{"formula": "rhombohedral GeLiMg7O32V15", "sg": "R3", "xc": "r²SCAN+U", "formation energy [eV/atom]": -2.64}
{"formula": "monoclinic Ag2Al3Au7O6", "sg": "C2/m", "xc": "r2SCAN", "shear modulus [GPa]": 46, "Young's modulus [GPa]": 127}